MgPd8 in I4/mmm, No. 139, (110) slab / DFT (r2SCAN) / surface formation energy: 1.68 J/m2
ZrGe in Cmcm / DFT (r2SCAN) / crystal density: 7.25 g/cm^3 / energy relative to competing phases: 12 meV atom⁻¹ / cohesive energy per atom: 5.65 eV per atom / D(EF): 0.29 per eV per atom